DFT results

When a Ga atom (bonded to 3 N at 1.93 to 1.94 Å; 2.0 Å from the defect's centre; 3.6 Å into the GaN from the interface at the Ga face (0001) of GaN) at an N vacancy (charge +1; 4.2 Å into the GaN from the interface at the Ga face (0001) of GaN) in a stack of epitaxial Al0.25Ga0.75N on GaN(0001) with no misfit strain relaxation is calculated with PBEsol ΔSCF on HSE06 geometries (remark: atoms' shifts narrowly missed their lab check; one small model of the interface; the alloy is an ordered stand-in), the XPS binding-energy shift of Ga 2p from the same atom's defect-free value is 0.49 eV, the initial-state Ga 2p binding energy shift relative to the same atom in the defect-free structure is 0.90 eV and the screening part of the defect-induced Ga 2p core-level shift (same atom, with vs. without the defect) is -0.41 eV.